Computed values

HfCo2Cu (space group P4/mmm), on the lattice of HfRh2Cu
functional: LDA
theoretical energy band gap: 0.00 eV

orthorhombic FeCd2 (space group Cmcm), lattice fixed to that of FeZn2
functional: HSE06
net magnetic moment μ: 0.88 μB per atom

FeCoGa2 (space group C2/m)
functional: r2SCAN
remark: doubtful
a-axis length: 5.766 angstrom
unit-cell edge length c: 2.917 angstrom
calculated density: 8.701 g/cm³
avg. NN distance rNN: 2.507 angstrom
mean nearest-neighbour (NN) distance of iron for a coordination number of 8: 2.507 angstrom

monoclinic CaMgAsO4F (space group C2/c), pressure: 12 GPa
functional: r2SCAN
longest center-to-vertex distance in the Ca coordination polyhedron: 2.546 angstrom
change in cell volume: -9.805 %

rhombohedral AlB4N5 (space group R3m)
functional: PET-MAD-S 1.6 (machine-learned potential)
bulk modulus B: 311 GPa

cubic MgRuTe (space group F-43m)
functional: PBEsol
remark: doubtful
total EPC strength λ: 2.662
electron mean free path at room temperature: 1.077 nm

tetragonal YFe2Ge2 (space group I4/mmm)
functional: PBEsol
density of states N(E) averaged over approximately EF ± 0.4 eV: 0.936 states/eV per atom
spin polarisation near the Fermi level: -41.84 %
largest local magnetic moment (spin contribution): 0.684 μB

monoclinic InGaSSe2 (space group Cc)
functional: r2SCAN
cell volume per atom: 30.7 Å3/atom

CuAg8 (space group I4/mmm)
functional: MACE-MPA-0 (machine-learned potential)
lowest optical-branch frequency at the BZ center (negative for an imaginary mode): 75.21 cm⁻¹

tetragonal AgCu5 (space group P4/mmm), pressure: 10 GPa
functional: PET-MAD-S 1.6 (machine-learned potential)
cell volume per atom: 11.7 Å3/atom

tetragonal LaRuIrGa2 (space group I-4m2)
functional: HSE06
bulk modulus B: 121 GPa

cubic MnNi2Al (space group Fm-3m)
functional: PBEsol
remark: without LO-TO splitting
maximum zone-center phonon frequency (no LO-TO splitting): 325 cm⁻¹

Hf4RhAu (space group P4/mmm)
functional: PET-MAD-S 1.6 (machine-learned potential)
c44: 77.66 GPa
Poisson's ratio νH in the Hill approximation: 0.334
longitudinal acoustic velocity (polycrystalline average): 3.664 km/s
transverse wave speed cT in a polycrystalline solid: 1.831 km/s
Debye temperature from elastic wave velocities: 227.1 K

tetragonal Cs2SrMnI2Br4 (space group I4/mmm)
functional: r2SCAN
ΔHf: -1.93 eV/atom

Al5Sb3As2 (space group Cm), +1.5% biaxial strain in the (001) plane
functional: PBEsol
lowest optical-branch frequency at the BZ center (negative for an imaginary mode): 58.31 cm⁻¹

tetragonal Ti4Ni4In2BiSb (space group I-4), -1% equibiaxial strain in (001)
functional: CHGNet 0.3.0 (machine-learned potential)
remark: without LO-TO splitting
maximum zone-center phonon frequency (no LO-TO splitting): 233 cm⁻¹